Crystal, Space group, Case, Functional, Remark, Relative energy taking the Pm atomic ordering with 46% unlike-species pairs as zero [meV atom⁻¹]
triclinic ZnAl2SnN4, P1, -, r²SCAN+D3(BJ), -, -5.742
orthorhombic CdHgZn2Te4, Amm2, "Cm ordering, 46% unlike pairs", CAM-B3LYP, doubtful: it includes the strain energy of another functional's geometry, 5.647
monoclinic Ni2Fe2Co2Pd, Pm, "Pm ordering, 42% unlike pairs", MACE-MPA-0 (machine-learned potential), -, 3.243
As2TeSeBr2, Pm, Pm order with 62% unlike pairs, RPA@r²SCAN, doubtful: it includes the strain energy of another functional's geometry, 116.7